DFT results

According to PBEsol ΔSCF on r2SCAN+rVV10 geometries, a C atom (bonded to H and 2 C; one of 4 alike) of intact adsorbed benzotriazole on dried amorphous SiO2, with strained, exposed Si and 1.4 free OH per nm² (coverage 0.69 per nm²) (remark: not checked against measurements; one small patch, and a learned potential made the glass; the surface is metastable, as it has a lower form) has a core-level C 1s binding-energy shift (relative to C bonded to H and 2 C in gaseous benzotriazole, a mean over 4 such atoms) of 0.71 eV. According to DD-PBE0 on HSE06 geometries, a strontium-for-hafnium substitution complexed with a sulfur-for-oxygen substitution in baddeleyite-type hafnium oxide (charge +1, spin 1/2, on the O site with 3 Hf at a mean 2.08 Å, about C1 symmetry, nucleus: Sr with 6 O at 2.25 to 2.51 Å and 1 S at 2.74 Å, part of the defect, 2.74 Å from the atom with the most spin) (remark: this charge is never the stable one) has a CQ(⁸⁷Sr) of 77.9 MHz and an integrated spin magnetization in the atom's Voronoi volume of 0.020 electrons.